First-principles data

formula & system & method & remark & density of states within about 0.2 eV of the Fermi energy [states/eV per atom] & spin polarisation near the Fermi level [%] & maximum atom-resolved spin moment [μ_B] \\
\hline
Mn3Ga & (10-10) film, about 9 Å thick, with Al for the outermost Ga & PBEsol & doubtful & 1.003 & -23.10 & 2.224 \\